First-principles data

At the r²SCAN level, SnGe8Si (Cm) shows a net magnetization of 0.0 μB/atom. According to r2SCAN+rVV10, cobalt dichloride (Imma) has a net magnetization of 1.0 μB/atom. According to r²SCAN, LuRu3C (Pm-3m) has a net magnetization of 0.0 μB/atom. According to r2SCAN+U, Li2Fe4O7 (P2_1) has a net magnetization of 0.0 μB/atom. At the PBE level, CaAu2 (Fd-3m) shows a net magnetization of 0.0 μB/atom. According to r²SCAN, BeGaAsTe (P1) has a net magnetization of 0.0 μB/atom. At the r2SCAN+rVV10 level, Mn2PtBe2 (I4/mmm) shows a net magnetization of 0.0 μB/atom. According to r2SCAN+rVV10, LISe (Ibam) has a net magnetization of 0.0 μB/atom. According to r2SCAN+U, MgMn2(BO3)2 (P2_12_12) has a net magnetization of 0.0 μB/atom. At the r2SCAN+U level, CaVO3 (P-1) shows a net magnetization of 0.0 μB/atom. According to r²SCAN, DyBi2 (Cmce) (remark: 4f moments left out) has a net magnetization of 0.0 μB/atom. At the r²SCAN level, Sc3Pt3AlSi2 (P-62m) shows a net magnetization of 0.0 μB/atom. At the r²SCAN level, GdWO4Cl (C2/m) (remark: the magnetic order is undecided) shows a net magnetization of 0.0 μB/atom. According to PBE, TiTa5Sn2 (P-4m2) has a net magnetization of 0.0 μB/atom. According to r2SCAN+rVV10, RbClF4 (P4/mmm) has a net magnetization of 0.0 μB/atom. According to r²SCAN, LaPd3B2 (P6/mmm) (remark: the magnetic order is undecided) has a net magnetization of 0.1 μB/atom. According to r2SCAN+rVV10, perovskite bismuth indate (Pna2_1) has a net magnetization of 0.0 μB/atom. According to PBE, BaP2N4 (Imm2) has a net magnetization of 0.0 μB/atom. According to r²SCAN, TaIr (Pm-3m) has a net magnetization of 0.0 μB/atom. According to r2SCAN+U, MgNiSi2O6 (C2/c) has a net magnetization of 0.0 μB/atom. According to r²SCAN, Ca2Au2Ge (C2/c) has a net magnetization of 0.0 μB/atom. At the r²SCAN level, CsNaCuS3 (C2/m) shows a net magnetization of 0.0 μB/atom. According to r2SCAN+rVV10, Hf7O8N4 (P-1) has a net magnetization of 0.0 μB/atom. According to r²SCAN, Cs3Na2Os2O11 (P1) (remark: the magnetic order is undecided) has a net magnetization of 0.1 μB/atom.